{"formula": "surface reaction IrCl(CO)3_ads → IrCl(CO)2_ads + CO_ads on Ir(111) with a B precoverage of 21.3 × 10¹⁴ atoms/cm²", "case": "slab area 1.03 × 10⁻¹⁴ cm² per cell", "xc": "optB88-vdW//rev-vdW-DF2", "remark": "the same calculation in rev-vdW-DF2 missed its lab check on clean surfaces' barriers; the barrier may be too high, as the path starts above the reactants' lowest state; the search may have missed a lower arrangement of the layer", "energy of the transition state relative to the gas-phase reactant [eV]": -1.42, "energy of the transition state less that on the clean surface, both relative to the gas [eV]": 1.79}
{"formula": "MoO2Cl2* → MoOCl2* + O* on Si-terminated Mo3Si(110) with 8.9 Si/nm² preadsorbed", "case": "slab area 1.35 × 10⁻¹⁴ cm² per cell", "xc": "optB88-vdW//rev-vdW-DF2", "remark": "the same calculation in rev-vdW-DF2 missed its lab check on clean surfaces' barriers", "energy of the transition state relative to the gas-phase reactant [eV]": -2.22, "energy of the transition state less that on the clean surface, both relative to the gas [eV]": 0.03}
{"formula": "the reaction Mo((CH3)3CN)2(N(CH3)2)2* → Mo((CH3)3CN)2(CH3NCH2)(N(CH3)2)* + H* on Mo(110) precovered with 9.1 CO per nm²", "case": "1.75 nm² cell", "xc": "rev-vdW-DF2", "remark": "this method missed its lab check on clean surfaces' barriers; any barrier to entering the layer is left out", "energy of the transition state relative to the gas-phase reactant [eV]": -0.75}
{"formula": "surface step AlH(CH3)2(ads) → AlH(CH3)(ads) + CH3(ads) on Al/Ni-terminated NiAl(110) with a preadsorbed Cp coverage of 3.7 nm⁻²", "case": "slab area 1.64 × 10⁻¹⁴ cm² per cell", "xc": "r²SCAN+rVV10//rev-vdW-DF2", "remark": "the same calculation in rev-vdW-DF2 missed its lab check on clean surfaces' barriers; the barrier may be far too high, as the path may not begin at the reactant's lowest pose; any barrier to entering the layer is left out", "energy of the transition state relative to the gas-phase reactant [eV]": -1.12}
{"formula": "O2(ads) → 2 O(ads) on the Ru(10-15) surface with a preadsorbed Me-amd coverage of 2.4 nm⁻²", "case": "1.69 nm² cell, Me-amd: N,N'-dimethylacetamidinate", "xc": "RPBE//rev-vdW-DF2", "remark": "any barrier to entering the layer is left out", "energy of the transition state relative to the gas-phase reactant [eV]": -0.77}
{"formula": "surface Al(C2H5)3 splitting into Al(C2H5)2 and C2H5, all adsorbed, on Al/Ir-terminated IrAl(110) precovered with 2.9 PF3 per nm²", "case": "slab area 1.02 × 10⁻¹⁴ cm² per cell", "xc": "RPBE//rev-vdW-DF2", "remark": "the barrier may be far too high, as the path may not begin at the reactant's lowest pose; the saddle has no imaginary mode on a rigid slab", "energy of the transition state relative to the gas-phase reactant [eV]": 1.38}
{"formula": "decomposition of Si3H8* to SiH3SiH2SiH2* + H* over silicon-terminated TaSi2(10-12) with preadsorbed fluorine (15.7 atoms/nm²)", "case": "slab area 1.53 × 10⁻¹⁴ cm² per cell", "xc": "r²SCAN+rVV10//rev-vdW-DF2", "remark": "the same calculation in rev-vdW-DF2 missed its lab check on clean surfaces' barriers; the layer has a lower arrangement that the search missed; the surface itself rearranges; counts from the reactant's rearranged layer; the search may have missed a lower arrangement of the layer; may include a further rebuilding of the surface", "energy of the transition state relative to the gas-phase reactant [eV]": 0.39}
{"formula": "SiH3N(CH3)2* → SiH2N(CH3)2* + H* on δ-Ni2Si(100) (b < a < c), Ni-terminated, 5.7 Cl nm⁻² precoverage", "case": "slab area 1.05 × 10⁻¹⁴ cm² per cell", "xc": "RPBE//rev-vdW-DF2", "remark": "the layer rearranges into a higher form than its reference, and a lower one may exist; the top lies below the separated reactants or products", "energy of the transition state relative to the gas-phase reactant [eV]": -0.56, "energy of the transition state less that on the clean surface, both relative to the gas [eV]": 0.52}
{"formula": "reaction HI* → H* + I* on Si-terminated tetragonal MoSi2(112) precovered with 6.5 I per nm²", "case": "slab area 1.24 × 10⁻¹⁴ cm² per cell", "xc": "RPBE//rev-vdW-DF2", "remark": "the layer has a lower arrangement that the search missed; the surface itself rearranges", "energy of the transition state relative to the gas-phase reactant [eV]": 1.08, "energy of the transition state less that on the clean surface, both relative to the gas [eV]": 0.87}
{"formula": "the reaction Rh(CH2CHCHCH2)(Cp)* → Rh(cyclo[CCHCHCHCH])(CH2CHCHCH2)* + H* on Rh(111) precovered with 7.6 CO per nm²", "case": "1.57 nm² cell", "xc": "RPBE//rev-vdW-DF2", "remark": "the barrier may be too low, as DFT didn't follow the whole path", "energy of the transition state relative to the gas-phase reactant [eV]": 1.92, "energy of the transition state less that on the clean surface, both relative to the gas [eV]": 1.80}
{"formula": "reaction Si3H8* → SiH3SiHSiH3* + H* on Si-terminated tetragonal WSi2(112) precovered with 9.6 CO per nm²", "case": "slab area 1.24 × 10⁻¹⁴ cm² per cell", "xc": "RPBE//rev-vdW-DF2", "remark": "the layer has a lower arrangement that the search missed; the surface itself rearranges; counts from the reactant's rearranged layer; the top may be too high, as its layer is in a higher form than the reactant's; the search may have missed a lower arrangement of the layer; may include a further rebuilding of the surface; the layer is metastable; the top lies below the separated reactants or products", "energy of the transition state relative to the gas-phase reactant [eV]": 2.00, "energy of the transition state less that on the clean surface, both relative to the gas [eV]": 1.30}
{"formula": "the reaction AlH(CH3)2* → AlH(CH3)* + CH3* on Al-terminated Al3Ti(110) precovered with 8.6 Br per nm²", "case": "1.4 nm² cell", "xc": "RPBE//rev-vdW-DF2", "remark": "the layer has a lower arrangement that the search missed; the barrier may be far too high, as the path may not begin at the reactant's lowest pose; the surface itself rearranges; counts from the reactant's rearranged layer; may include a further rebuilding of the surface; only an estimate, as no saddle converged", "energy of the transition state relative to the gas-phase reactant [eV]": 1.76}
{"formula": "Co(CH2CHCH2)(CO)3(a) → Co(CH2CHCH2)(CO)2(a) + CO(a) on Si-terminated CoSi2(111) with 2.7 adsorbed N(CH3)2 per nm²", "case": "slab area 1.49 × 10⁻¹⁴ cm² per cell", "xc": "rev-vdW-DF2", "remark": "this method missed its lab check on clean surfaces' barriers; the path may rise further; any barrier to entering the layer is left out; only an estimate, as no saddle converged", "energy of the transition state relative to the gas-phase reactant [eV]": -0.33}
{"formula": "Cl elimination from adsorbed SiCl4 to adsorbed SiCl3 on Si-terminated PtSi(011) (lattice axes b < a < c) carrying 5.1 F/nm²", "case": "slab area 1.58 × 10⁻¹⁴ cm² per cell", "xc": "RPBE//rev-vdW-DF2", "remark": "the surface itself rearranges; the layer rearranges into a higher form than its reference, and a lower one may exist", "energy of the transition state relative to the gas-phase reactant [eV]": 2.77, "energy of the transition state less that on the clean surface, both relative to the gas [eV]": 1.74}
{"formula": "reaction Nb(CH3)3Cl2* → Nb(CH3)2Cl2* + CH3* on Si-terminated NbSi2(10-12) precovered with 6.5 CH3 per nm²", "case": "slab area 1.53 × 10⁻¹⁴ cm² per cell", "xc": "optB88-vdW//rev-vdW-DF2", "remark": "the same calculation in rev-vdW-DF2 missed its lab check on clean surfaces' barriers; the barrier may be far too high, as the path may not begin at the reactant's lowest pose; the saddle has no imaginary mode on a rigid slab; the surface itself rearranges; the layer rearranges into a higher form than its reference, and a lower one may exist; may include a further rebuilding of the surface", "energy of the transition state relative to the gas-phase reactant [eV]": 1.03}
{"formula": "elementary step Co(CO)3(NO)* → Co(CO)2(NO)* + CO* on CoSi(100) (Co/Si termination) precovered with 6.8 Cl per nm²", "case": "slab area 1.17 × 10⁻¹⁴ cm² per cell", "xc": "rev-vdW-DF2", "remark": "this method missed its lab check on clean surfaces' barriers; the surface itself rearranges; the layer rearranges into a higher form than its reference, and a lower one may exist", "energy of the transition state relative to the gas-phase reactant [eV]": -0.13}
{"formula": "SiH2Cl2* dissociating into SiH2Cl* and Cl* on Ru/Si-terminated RuSi (CsCl type) (110) precovered with 16.5 Ru per square nanometre", "case": "slab area 0.97 × 10⁻¹⁴ cm² per cell", "xc": "RPBE//rev-vdW-DF2", "remark": "the surface itself rearranges; the program warned about an electronic state; a lower path, on which other bonds change too, may exist; the path may rise further; only an estimate, as no saddle converged; the top lies below the separated reactants or products", "energy of the transition state relative to the gas-phase reactant [eV]": 0.15}
{"formula": "decomposition of NiCl2* to NiCl* + Cl* over silicon-terminated NiSi2(111) with preadsorbed hydrogen (7.8 atoms/nm²)", "case": "slab area 1.15 × 10⁻¹⁴ cm² per cell", "xc": "optB88-vdW//rev-vdW-DF2", "remark": "the same calculation in rev-vdW-DF2 missed its lab check on clean surfaces' barriers; the layer rearranges into a higher form than its reference, and a lower one may exist", "energy of the transition state relative to the gas-phase reactant [eV]": -1.92, "energy of the transition state less that on the clean surface, both relative to the gas [eV]": 1.17}